DFT results

Calculations on monoclinic Pm2GeO5 [P21/c] with r²SCAN yield a density of 6.46 g/cm³ and an energy above competing phases of -15 meV/atom. With r²SCAN, we obtain for rhombohedral Si3N4 [R3c] a density of 3.24 g/cm³, an energy above competing phases of 160 meV/atom and a cohesive energy of 5.86 eV/atom. Measurements on Si3N4 (α, P31c) find a cohesive energy of 3993.2 kJ/mol. Measurements on Si3N4 (β, P63/m) find a density of 3200 kg/m³. Calculations on Sc3Au3SnGe2 [P3m1] with SCAN yield a density of 8.91 g/cm³. With r²SCAN, we obtain for hexagonal Re6IrB3 [P63mc] a density of 18.73 g/cm³, an energy above competing phases of 96 meV/atom, a cohesive energy of 7.31 eV/atom and a states at Fermi level of 0.41 per eV per atom.